Simulation summary

When the reactant adduct in the vapor-phase protolysis step PtF5I + HI → PtF4I2 + HF (spin multiplicity 3) is calculated with PBE0-D3(BJ)//ωB97X-D3(BJ) (remark: not checked against measurements; strong spin-orbit coupling is left out), the relative enthalpy ΔH at 298 K (isolated reactants taken as zero) is -50.4 kJ mol⁻¹.